First-principles data

## CsCl-type LuIr
r²SCAN results
remark: doubtful: the average over energy may be far from the value at the Fermi level itself, and can even change the other way
density of states within about 0.4 eV of the Fermi level: 0.345 states/eV per atom